Computed values

Formula & Space group & Method & Plasma frequency [eV] & rms band velocity at the Fermi level [×10⁵ m/s] & Bulk resistivity × electron mean free path [×10⁻¹⁶ Ω m²] & Minimum unscreened plasma frequency [eV] & ω_p,max [eV] & Resistivity scaling figure of merit ρλ for the best axis [×10⁻¹⁶ Ω m²] \\
\hline
Ba2SrMg3 & P4/mmm & DFT-r2SCAN & 3.69 & 5.32 & 20.1 & 3.36 & 3.84 & 18.1 \\
monoclinic Ca2Pt2In3Ga & Cm & DFT-r2SCAN & 4.66 & 6.72 & 16.1 & 3.87 & 5.07 & 13.9 \\
TiZn & Pmma & DFT-r2SCAN & 3.39 & 3.47 & 15.6 & 2.80 & 3.96 & 11.8 \\
tetragonal La2Ni3IrSi4 & P4mm & DFT-r2SCAN & 4.04 & 4.29 & 13.6 & 2.30 & 4.67 & 10.1 \\